Simulation summary

- Mo native oxide (a-MoO3 model, OH density 4.1 nm⁻²) versus a-SiO2 (OH density 4.1 nm⁻²), initial uptake of (benzene)(1,3-cyclohexadiene)ruthenium with no inhibitor, precursor pressure of 10 Pa: transition-state theory on rev-vdW-DF2//r2SCAN+rVV10 (no better than guessing on published processes) (remark: this method missed its lab check on sticking probabilities; first steps on ideal surfaces, not a film's selectivity; one patch of a glass that a learned potential made; the limits are for a further step that takes 1 s or no time; the slab has a lower form; this approach missed its lab check on selectivity; uptake on SiO2 may be too low; uptake on oxidised Mo is rough) lower limit of log10 of the uptake rate on oxidized Mo over that on SiO2 at 150 °C -5.1, lower limit of log10 of the uptake rate on oxidized Mo over that on SiO2 at 250 °C -4.2, lower limit of log10 of the uptake rate on oxidized Mo over that on SiO2 at 350 °C -4.8, upper end of the estimated range of log10 of the oxidized Mo to SiO2 uptake rate ratio at 150 °C 6.0, upper end of the estimated range of log10 of the oxidized Mo to SiO2 uptake rate ratio at 250 °C 2.5, upper end of the estimated range of log10 of the oxidized Mo to SiO2 uptake rate ratio at 350 °C 4.3